[LC-ωPBE-D3(BJ)/SMD//B3LYP-D4] aqueous cleavage of the Si-H bond of Si(SiH3)(PH2)(OH)-H (a cluster model of silicon with phosphorus) by water, microsolvated by 3 additional waters, in pure water, associative channel (remark: this method missed its lab check): Gibbs energy barrier at 25 °C (largest rise from the reactants or any minimum reached first) = 99.2 kJ/mol, log10 of the Eyring rate per bond in s⁻¹ (25 °C, in pure water) = -4.6
[r2SCAN-D4/SMD//B3LYP-D4] OH⁻ attack in aqueous solution that breaks the Si–Si bond of Si(OH)-Si at a (111)-type corner of a ten-atom silicon cage passivated with hydrogen, 3 more waters included explicitly, 1 mol dm⁻³ etchant, proceeds directly with no adduct (remark: this method missed its lab check; a lower path may exist): Gibbs energy barrier at 25 °C (largest rise from the reactants or any minimum reached first) = 82.8 kJ/mol, log10 of the Eyring rate per bond in s⁻¹ (25 °C, 1 mol/L of etchant) = -1.7
[r2SCAN-D4/SMD//B3LYP-D4] aqueous cleavage of the Si-N bond of Si(SiH3)(NH2)2-NHSiH3 (a cluster model of silicon-rich nitride) by HF2⁻, associative alternative to the lowest reaction path identified, at 1 M etchant with 3 more explicit waters (remark: this method missed its lab check; ωB97M-V's Si-N barriers are far below those from measured etch rates): Gibbs energy barrier at 25 °C (largest rise from the reactants or any minimum reached first) = 78.0 kJ/mol
[LC-ωPBE-D3(BJ)/SMD//B3LYP-D4] the aqueous cleavage of the Si-N bond of Si(NH2)3-NH2 (a cluster model of silicon nitride) by HF with acetic acid, 3 further explicit waters, etchant at 1 mol/L, its parts already together, an alternative to the lowest path found, associative path (remark: this method missed its lab check; ωB97M-V's Si-N barriers are far below those from measured etch rates): Gibbs energy barrier at 25 °C (largest rise from the reactants or any minimum reached first) = 44.1 kJ/mol
[PBE0-D3(BJ)/SMD//B3LYP-D4] Si–N scission by HF2⁻(aq) at Si(OH)2-NH in cyclo-Si(OH)2NH(SiH2NH) (Si3N4 cluster model), 3 extra explicit H2O, [etchant] = 1 M, associative pathway (remark: this method missed its lab check; ωB97M-V's Si-N barriers are far below those from measured etch rates): Gibbs energy barrier at 25 °C (largest rise from the reactants or any minimum reached first) = 43.9 kJ/mol, log10 of the Eyring rate per bond in s⁻¹ (25 °C, 1 mol/L of etchant) = 5.1
[ωB97M-V/SMD//B3LYP-D4] aqueous reaction of HF with Si(NH2)2F–NH2 (a molecular model of silicon nitride) to cleave the Si–N linkage, associative alternative to the lowest reaction path identified, at 1 M etchant with 3 more explicit waters (remark: this method missed its lab check; ωB97M-V's Si-N barriers are far below those from measured etch rates): Gibbs energy barrier at 25 °C (largest rise from the reactants or any minimum reached first) = 42.8 kJ/mol
[ωB97M-V/SMD//B3LYP-D4] aqueous-phase peracetic acid oxidation of the Si-Sn bond in a Si(OH)3-SnH3 cluster representing SiGeSn, 3 more waters included explicitly, 1 mol dm⁻³ etchant, oxidation proceeds stepwise (remark: this method missed its lab check): Gibbs energy barrier at 25 °C (largest rise from the reactants or any minimum reached first) = 62.8 kJ/mol, log10 of the Eyring rate per bond in s⁻¹ (25 °C, 1 mol/L of etchant) = 1.8, log10 of the second-order Eyring rate constant per bond in L mol⁻¹ s⁻¹ (25 °C, dilute limit) = 1.8
[LC-ωPBE-D3(BJ)/SMD//B3LYP-D4] the aqueous cleavage of the Hf-O bond of Hf(OH)3-OAl(OH)2(H2O) (a cluster model of doped or mixed HfO2) by HF with H3O⁺, 3 further explicit waters, etchant at 1 mol/L, its parts already together, a path on which the metal first binds the new group (remark: this method missed its lab check; the metal has fewer neighbors than in many solids, so may react far more easily than its film; the metal may hold too few waters; ωB97M-V's barriers on metals are below measured ones; forms with a further bridge, which can be much lower, were left out): Gibbs energy barrier at 25 °C (largest rise from the reactants or any minimum reached first) = 43.1 kJ/mol, log10 of the Eyring rate per bond in s⁻¹ (25 °C, 1 mol/L of preassociated etchant) = 5.2
[ωB97M-V/C-PCM//B3LYP-D4] aqueous reaction of water with the InP model cluster In(OH)2(H2O)-PH2 that breaks the In–P bond, 1 further explicit water, in pure water, hydrolysis (remark: this method missed its lab check; the metal has fewer neighbors than in many solids, so may react far more easily than its film; the metal may hold too few waters; ωB97M-V's barriers on metals are below measured ones): Gibbs energy barrier at 25 °C (largest rise from the reactants or any minimum reached first) = 98.9 kJ/mol, log10 of the Eyring rate per bond in s⁻¹ (25 °C, in pure water) = -4.5
[r2SCAN-D4/SMD//B3LYP-D4] Si–H bond cleavage in the silicon cluster model SiH(SiH3)2-H by OH⁻ in aqueous solution, 6 extra explicit H2O, [etchant] = 1 M, associative pathway (remark: this method missed its lab check): Gibbs energy barrier at 25 °C (largest rise from the reactants or any minimum reached first) = 60.3 kJ/mol, log10 of the Eyring rate per bond in s⁻¹ (25 °C, 1 mol/L of etchant) = 2.2
[r2SCAN-D4/SMD//B3LYP-D4] breaking of the Si-O bond in a cluster model of SiO2, Si(OSiH3)3-OSiH3, by HF with H3O⁺ participation in the aqueous phase, associative mechanism, 3 additional explicit waters, preformed etchant complex at 1 mol/L (remark: this method missed its lab check): Gibbs energy barrier at 25 °C (largest rise from the reactants or any minimum reached first) = 73.2 kJ/mol, log10 of the Eyring rate per bond in s⁻¹ (25 °C, 1 mol/L of preassociated etchant) = 0.0
[ωB97M-V/SMD//B3LYP-D4] cleavage of the Ti-O bond in Ti(OH)3-OSi(OH)3 (a model cluster for Ti silicate) by aqueous HF, 3 additional explicit water molecules, 1 M etchant, pathway in which the metal first binds the incoming group (remark: this method missed its lab check; the metal has fewer neighbors than in many solids, so may react far more easily than its film; the metal may hold too few waters; ωB97M-V's barriers on metals are below measured ones; forms with a further bridge, which can be much lower, were left out): Gibbs energy barrier at 25 °C (largest rise from the reactants or any minimum reached first) = 35.8 kJ/mol, log10 of the Eyring rate per bond in s⁻¹ (25 °C, 1 mol/L of etchant) = 6.5
[ωB97M-V/SMD//B3LYP-D4] the aqueous cleavage of the Si-O bond of Si(CH2NH2)(OH)2-OSiH3 (a cluster model of a low-k film or a silane's monolayer) by acid hydrolysis with H3O⁺, 3 further explicit waters, etchant at 1 mol/L, associative path (remark: this method missed its lab check): Gibbs energy barrier at 25 °C (largest rise from the reactants or any minimum reached first) = 69.6 kJ/mol, log10 of the Eyring rate per bond in s⁻¹ (25 °C, 1 mol/L of etchant) = 0.6
[PBE0-D3(BJ)/SMD//B3LYP-D4] the aqueous cleavage of the Si-C bond of Si(OH)3-CH2SiH3 (a cluster model of SiC or SiCO) by water (helped by NH3), 3 further explicit waters, etchant at 1 mol/L, associative path (remark: this method missed its lab check): Gibbs energy barrier at 25 °C (largest rise from the reactants or any minimum reached first) = 131.9 kJ/mol, log10 of the Eyring rate per bond in s⁻¹ (25 °C, 1 mol/L of etchant) = -10.3
[PBE0-D3(BJ)/SMD//B3LYP-D4] SiH2(SiH3)-Cl + H2O (aqueous Si-Cl cleavage assisted by HF, cluster model of halogen-etched Si), plus 3 explicit H2O, etchant conc. 1 M, proceeding directly with no adduct on a path other than the lowest found (remark: this method missed its lab check): Gibbs energy barrier at 25 °C (largest rise from the reactants or any minimum reached first) = 46.0 kJ/mol
[LC-ωPBE-D3(BJ)/SMD//B3LYP-D4] aqueous reaction Si(OH)3-NHSiH3 + HF2⁻ (Si–N scission, SiN_x cluster model), 3 extra explicit H2O, [etchant] = 1 M, associative pathway (remark: this method missed its lab check; ωB97M-V's Si-N barriers are far below those from measured etch rates): Gibbs energy barrier at 25 °C (largest rise from the reactants or any minimum reached first) = 59.2 kJ/mol, log10 of the Eyring rate per bond in s⁻¹ (25 °C, 1 mol/L of etchant) = 2.4
[r2SCAN-D4/SMD//B3LYP-D4] reaction of the HF2⁻ anion with In(OH)2(H2O)–PH2 (model compound for InP) that cleaves the In–P linkage in water, 3 additional explicit water molecules, 1 M etchant, pathway in which the metal first binds the incoming group (remark: this method missed its lab check; the metal has fewer neighbors than in many solids, so may react far more easily than its film; the metal may hold too few waters; ωB97M-V's barriers on metals are below measured ones): Gibbs energy barrier at 25 °C (largest rise from the reactants or any minimum reached first, even off the path) = 69.7 kJ/mol, log10 of the Eyring rate per bond in s⁻¹ (25 °C, 1 mol/L of etchant) = 0.6
[ωB97M-V/C-PCM//B3LYP-D4] solution-phase Si-Si bond oxidation of Si(SiH3)F2-SiH3 (Si cluster model, oxidizer: HOCl, solvent: water), 3 more waters included explicitly, 1 mol dm⁻³ etchant, oxidation proceeds stepwise (remark: this method missed its lab check): Gibbs energy barrier at 25 °C (largest rise from the reactants or any minimum reached first) = 77.6 kJ/mol, log10 of the Eyring rate per bond in s⁻¹ (25 °C, 1 mol/L of etchant) = -0.8
[r2SCAN-D4/SMD//B3LYP-D4] aqueous cleavage of the Si-O bond of SiF-O at a corner of the cage Si4O6, whose other corners bear H (a cluster model of SiO2) by OH⁻, 3 extra explicit H2O, [etchant] = 1 M, associative pathway (remark: this method missed its lab check): Gibbs energy barrier at 25 °C (largest rise from the reactants or any minimum reached first) = 36.6 kJ/mol, log10 of the Eyring rate per bond in s⁻¹ (25 °C, 1 mol/L of etchant) = 6.4
[ωB97M-V/SMD//B3LYP-D4] acidic Ge–N hydrolysis of Ge(OH)3-NH2 (oxidized Ge nitride surface cluster) with H3O⁺(aq), 3 extra explicit H2O, [etchant] = 1 M, associative pathway (remark: this method missed its lab check): Gibbs energy barrier at 25 °C (largest rise from the reactants or any minimum reached first) = 48.2 kJ/mol, log10 of the Eyring rate per bond in s⁻¹ (25 °C, 1 mol/L of etchant) = 4.4, log10 of the second-order Eyring rate constant per bond in L mol⁻¹ s⁻¹ (25 °C, dilute limit) = 8.9
[ωB97M-V/SMD//B3LYP-D4] the aqueous cleavage of the Sc-O bond of Sc(OH)2(H2O)-OSc(OH)2(H2O) (a cluster model of Sc2O3) by HF, 3 further explicit waters, etchant at 1 mol/L, a path on which the metal first binds the new group (remark: this method missed its lab check; the metal has fewer neighbors than in many solids, so may react far more easily than its film; the metal may hold too few waters; ωB97M-V's barriers on metals are below measured ones; forms with a further bridge, which can be much lower, were left out): Gibbs energy barrier at 25 °C (largest rise from the reactants or any minimum reached first) = 54.7 kJ/mol, log10 of the Eyring rate per bond in s⁻¹ (25 °C, 1 mol/L of etchant) = 3.2
[LC-ωPBE-D3(BJ)/SMD//B3LYP-D4] aqueous cleavage of the Si-Si bond of Si(SiH3)(CH3)(OH)-SiH3 (a cluster model of silicon with carbon) by water, direct pathway with no adduct intermediate, in pure water, 3 extra water molecules treated explicitly (remark: this method missed its lab check): Gibbs energy barrier at 25 °C (largest rise from the reactants or any minimum reached first) = 119.9 kJ/mol, log10 of the Eyring rate per bond in s⁻¹ (25 °C, in pure water) = -8.2
[ωB97M-V/C-PCM//B3LYP-D4] Si–N bond cleavage in SiH(NH2)2–NHSiH3 (cluster model of H-rich nitride or polysilazane) by HF with H3O⁺ in aqueous solution, extra explicit H2O: 3, etchant: 1 mol/L, preassociated, mechanism: associative, path: alternative to lowest found (remark: this method missed its lab check; ωB97M-V's Si-N barriers are far below those from measured etch rates): Gibbs energy barrier at 25 °C (largest rise from the reactants or any minimum reached first) = 33.5 kJ/mol
[ωB97M-V/SMD//B3LYP-D4] solution-phase Si-Si bond oxidation of SiH2(OH)-Si(SiH3)3 (Si cluster model, oxidizer: H2O2, solvent: water), 3 more waters included explicitly, 1 mol dm⁻³ etchant, oxidation proceeds stepwise (remark: this method missed its lab check): Gibbs energy barrier at 25 °C (largest rise from the reactants or any minimum reached first) = 86.0 kJ/mol, log10 of the Eyring rate per bond in s⁻¹ (25 °C, 1 mol/L of etchant) = -2.3, log10 of the second-order Eyring rate constant per bond in L mol⁻¹ s⁻¹ (25 °C, dilute limit) = -2.3